DFT results

[r²SCAN + SOC] Ba3Sc4O9 in R-3m, electrons: thermoelectric power (TEP) at 600 K with doping of 1e+18 per cubic centimetre = -750 μV K⁻¹, thermoelectric power (TEP) at 600 K with doping of 1e+19 per cubic centimetre = -551 μV K⁻¹, thermoelectric power (TEP) at 600 K with doping of 1e+20 per cubic centimetre = -353 μV K⁻¹, thermoelectric power (TEP) at 600 K with doping of 1e+21 per cubic centimetre = -156 μV K⁻¹
[r2SCAN meta-GGA] monoclinic LaYO₂(O₂) in Cm: phonon contribution to the Helmholtz free energy (T = 50 K) = 58 meV atom⁻¹, phonon contribution to the Helmholtz free energy (T = 100 K) = 56 meV atom⁻¹, phonon contribution to the Helmholtz free energy (T = 200 K) = 46 meV atom⁻¹, phonon contribution to the Helmholtz free energy (T = 298 K) = 28 meV atom⁻¹, phonon contribution to the Helmholtz free energy (T = 600 K) = -65 meV atom⁻¹, phonon contribution to the Helmholtz free energy (T = 1000 K) = -246 meV atom⁻¹
[r2SCAN meta-GGA] hexagonal Bi₂Ge₃O₉ in P6₃/m: highest infrared-active longitudinal optical mode frequency = 909 cm^-1
[r²SCAN+U] monoclinic Cs₆Cr₂O₇ in P2₁/c: √⟨u_a²⟩ of O at 298 K = 0.153 Å, u_rms(O) along b at 298 K = 0.139 Å, rms vibrational amplitude of oxygen in the c direction at 298 K = 0.162 Å
[r²SCAN+rVV10] SrCeAuTeSe2 in C2/m: ΔE_hull = 90 meV atom⁻¹, cohesive energy (E_coh) = 4.60 eV/atom, ρ = 6.81 g/cm3
[r²SCAN+rVV10] monoclinic K₂MgZn₂Se₄ in C2/m, at 300 K: cubic force at classical thermal amplitudes (% of harmonic) = 23, four-phonon percentage of the total scattering rate of heat-carrying phonons = 30, percentage contribution of tunneling to thermal conductivity = 24
[r2SCAN meta-GGA] tetragonal ZnBeSi₂N₄ in I4̄ (remark: signs depend on the cell's orientation): electronic contribution to the electro-optic coefficient r13 = -0.01 pm/V, electronic contribution to the electro-optic coefficient r41 = -0.47 pm/V, electronic contribution to the electro-optic coefficient r63 = -0.47 pm/V, electronic contribution to the electro-optic coefficient r51 = -0.01 pm/V
[r2SCAN meta-GGA] rhombohedral ordered Sr₃.₅Ca₀.₅PdO₆ in R32, at 300 K: κ_lat = 4.0 W m⁻¹ K⁻¹, lattice thermal conductivity κ_pure of isotopically pure material = 4.1 W m⁻¹ K⁻¹, κph with boundary scattering for 100 nm grains = 2.9 W m⁻¹ K⁻¹, lattice component of thermal diffusivity = 1.7 mm²/s, constant-volume volumetric heat capacity ρc_v = 2.39 MJ/(m³ K), mode-heat-capacity-weighted average anharmonic linewidth as a percentage of frequency = 1.7
[r2SCAN meta-GGA] tetragonal ordered Zr₀.₅Ti₀.₅N in P4/mmm, nitrogen 1s core state, reference: TiN, in space group 225: binding energy relative to the Fermi level = 397.13 eV, XPS binding energy shift = -0.04 eV, initial-state CLS = -0.03 eV, BE shift due to core-hole screening = -0.01 eV
[r²SCAN + SOC] monoclinic Tl₂ZrS₃ in P2₁/m, valence-band holes (remark: The undoped crystal's own electrons and holes change the coefficient by 10 μV/K or more up to 10¹⁸ per cm³ at 900 K, and the second set's often at heavier doping and lower temperature too. Those values hang on the gap, and on giving electrons and holes the same relaxation time. r2SCAN usually makes a gap too narrow. HSE06 gives these bands a gap of 1.31 eV): maximum S²σ/τ at 300 K = 4.4 ×10¹⁰ W/(m K² s), maximum S²σ/τ at 600 K = 11 ×10¹⁰ W/(m K² s), maximum S²σ/τ at 900 K = 17 ×10¹⁰ W/(m K² s)
[PBEsol + SOC] orthorhombic LaSn₂ in Cmmm: Tc (μ* = 0.10) = 1.4 K, Tc (μ* = 0.16) = 0.46 K
[HSE06 + SOC] tetragonal Ca₅As₃F in I4/mcm: thermoelectric power of the undoped crystal parallel to the a axis at 900 K = 118 μV K⁻¹, thermoelectric power of the undoped crystal parallel to the c axis at 900 K = -713 μV K⁻¹
[HSE06 + SOC] monoclinic K₂Al₂O₃F₂ in C2/m, valence-band holes: thermoelectric power (TEP) at 900 K with doping of 1e+18 per cubic centimetre = 764 μV K⁻¹, thermoelectric power (TEP) at 900 K with doping of 1e+19 per cubic centimetre = 566 μV K⁻¹, thermoelectric power (TEP) at 900 K with doping of 1e+20 per cubic centimetre = 368 μV K⁻¹, thermoelectric power (TEP) at 900 K with doping of 1e+21 per cubic centimetre = 170 μV K⁻¹
[r2SCAN meta-GGA] orthorhombic Cu₂NiSiS₄ in Fmm2, at 300 K: frequency at 50% cumulative lattice thermal conductivity for 100 nm grains = 58 cm^-1, frequency at 90% cumulative lattice thermal conductivity for 100 nm grains = 119 cm^-1
[r2SCAN meta-GGA] rhombohedral ordered K₀.₂₅Li₀.₇₅BO₂ in R3̄, at 300 K: lattice thermal conductivity along the a axis within a single 100 nm grain = 1.8 W m⁻¹ K⁻¹, phonon thermal conductivity in the b direction inside one 100 nm grain = 1.8 W m⁻¹ K⁻¹, intragranular κ_lat along the c axis (grain size 100 nm) = 1.5 W m⁻¹ K⁻¹
[r²SCAN+rVV10] tetragonal ordered MgTe₀.₂Se₀.₈ in I4̄m2: ω_max = 335 cm^-1, highest LO phonon frequency at Γ = 334 cm^-1, centroid of the phonon DOS = 186 cm^-1, TD derived from the average phonon frequency = 356 K, width of the largest phonon bandgap = 81 cm^-1, zero-point energy correction = 34.6 meV atom⁻¹
[r2SCAN meta-GGA] monoclinic V₂WO₈ in Cm: ε_inf = 5.38, RI = 2.32, birefringence magnitude = 0.524, sub-bandgap reflectance = 0.158, electronic part of the polarisability (αel) = 20.2 Å³ per formula unit, highest infrared-active longitudinal optical mode frequency = 1081 cm^-1
[r²SCAN+rVV10] monoclinic CuSe₂Br in P2₁/c (remark: without LO-TO splitting): highest Γ-point phonon frequency = 278 cm^-1
[r2SCAN meta-GGA] hexagonal YRh₂Si in P6₃/mmc: unscreened plasma frequency = 3.1 eV, rms electron speed at EF = 0.49 ×10⁶ m/s, N(EF) for both spins = 0.27 per eV per atom, λe-ph = 0.30, transport electron-phonon coupling constant = 0.32, phonon energy at which the cumulative transport electron-phonon coupling reaches half its total = 15 meV
[r²SCAN + SOC] triclinic C₁₄H₂₈N₂O₁₂Zn in P1̄, conduction-band electrons (remark: The electrons are so heavy that they may hop rather than move in bands, which the calculation assumes): maximum S²σ/τ at 300 K = 1.2 ×10¹⁰ W/(m K² s), maximum S²σ/τ at 600 K = 0.68 ×10¹⁰ W/(m K² s), maximum S²σ/τ at 900 K = 0.46 ×10¹⁰ W/(m K² s)
[r²SCAN + SOC] ZnSnP14 in Pnma (remark: The undoped crystal's own electrons and holes change the coefficient by 10 μV/K or more up to 10¹⁸ per cm³ at 900 K, and the second set's often at heavier doping and lower temperature too. Those values hang on the gap, and on giving electrons and holes the same relaxation time. r2SCAN usually makes a gap too narrow. In the DFT code and without spin-orbit coupling, HSE06 gives these bands a gap of 1.88 eV): S (undoped, 900 K) = -406 μV K⁻¹
[r²SCAN+U and HSE06] monoclinic Ca₂FeSbO₆ in P2₁/c: position of the strongest infrared absorption band = 617 cm^-1, IR intensity of the most intense mode = 848 km/mol, total intensity of the IR-active modes = 9071 km/mol, highest infrared-active longitudinal optical mode frequency = 742 cm^-1
[r2SCAN meta-GGA] monoclinic lutetium pyrosilicate in P2₁/c: average on-site force constant of Lu = 258 N/m, average on-site force constant of Si = 731 N/m, average on-site force constant of O = 310 N/m
[r²SCAN+rVV10 and r²SCAN] HgCdS2 in P3m1: stiffness coefficient c11 = 82.9 GPa, stiffness coefficient c12 = 55.8 GPa, stiffness coefficient c13 = 47.8 GPa, stiffness coefficient c33 = 93.1 GPa, stiffness coefficient c44 = 12.0 GPa, stiffness coefficient c14 = 0.1 GPa
[r²SCAN + SOC] cubic BiRhSe in P2₁3 (remark: The undoped crystal's own electrons and holes change the coefficient by 10 μV/K or more up to 10¹⁸ per cm³ at 300 K, up to 10¹⁹ at 600 K and up to 10²⁰ at 900 K, and the second set's often at heavier doping and lower temperature too. Those values hang on the gap, and on giving electrons and holes the same relaxation time. r2SCAN usually makes a gap too narrow. HSE06 gives these bands a gap of 0.54 eV): σ/τ (undoped, 300 K) = 0.012 ×10¹⁸ per Ω m s, σ/τ (undoped, 600 K) = 0.76 ×10¹⁸ per Ω m s, σ/τ (undoped, 900 K) = 3.7 ×10¹⁸ per Ω m s
[r²SCAN + SOC] rhombohedral MgPtO₃ in R3c, valence-band holes (remark: The undoped crystal's own electrons and holes change the coefficient by 10 μV/K or more up to 10¹⁸ per cm³ at 900 K, and the second set's often at heavier doping and lower temperature too. Those values hang on the gap, and on giving electrons and holes the same relaxation time. r2SCAN usually makes a gap too narrow. HSE06 gives these bands a gap of 2.71 eV): maximum S²σ/τ at 300 K = 15 ×10¹⁰ W/(m K² s), maximum S²σ/τ at 600 K = 25 ×10¹⁰ W/(m K² s), maximum S²σ/τ at 900 K = 26 ×10¹⁰ W/(m K² s)
[r²SCAN+rVV10] orthorhombic strontium selenogallate in Cccm: orientation-averaged linear expansion coefficient α(300 K) = 13.6 ppm/°C, linear thermal expansivity α averaged over the range 300–1000 K = 14.0 ppm/°C, fully quasi-harmonic thermal expansion coefficient at 300 K = 14.6 ppm/°C, average Gruneisen parameter at 300 K = 0.95, rate of pressure rise with temperature at constant volume at 300 K = 1.4 MPa/K, ZPE-induced relative change in equilibrium volume = 0.38 % of volume
[r2SCAN meta-GGA] orthorhombic zirconium tungstate in Pmn2₁: position of the strongest infrared absorption band = 730 cm^-1, IR intensity of the most intense mode = 2991 km/mol, total intensity of the IR-active modes = 14366 km/mol, highest infrared-active longitudinal optical mode frequency = 1037 cm^-1
[r²SCAN+U and HSE06] monoclinic Li₂CrF₆ in P2₁/c: ε_inf = 2.42, phonon contribution to the static permittivity = 5.01, RI = 1.55, birefringence magnitude = 0.023, sub-bandgap reflectance = 0.047, electronic part of the polarisability (αel) = 7.03 Å³ per formula unit
[r²SCAN+U] La2NiAlO6 in C2/m: closest Al–O contact distance = 1.86 Å, closest Ni–O contact distance = 1.90 Å, closest La–O contact distance = 2.41 Å
[r2SCAN meta-GGA] monoclinic Sc₂(SeO₃)(SeO₄)(TeO₃) in P2₁/c: one-dimensional rms displacement of Sc atoms at 0 K = 0.044 Å, one-dimensional rms displacement of Te atoms at 0 K = 0.035 Å, one-dimensional rms displacement of Se atoms at 0 K = 0.039 Å, one-dimensional rms displacement of O atoms at 0 K = 0.065 Å
[r2SCAN meta-GGA] orthorhombic Ti₃Sn₇O₂₀ in Cmmm, at 600 K: frequency at 50% cumulative lattice thermal conductivity for 100 nm grains = 104 cm^-1, frequency at 90% cumulative lattice thermal conductivity for 100 nm grains = 255 cm^-1